DFT results

compound & case & functional & remark & activation barrier from the adsorbed reactant [eV] \\
\hline
MoF4* dissociation to MoF3* + F* at the (110) surface of molybdenum & - & rev-vdW-DF2 & this method missed its lab check & 0.51 \\
the reaction Ru(acac)3* → Ru(CH3C(O)CHC(CH2)O)(acac)2* + H* on Ru(0001) precovered with 0.6 acac per nm² & 1.59 nm² cell, acac: acetylacetonate & RPBE//rev-vdW-DF2 & the reactant is unbound in this method, so this means little & 0.21 \\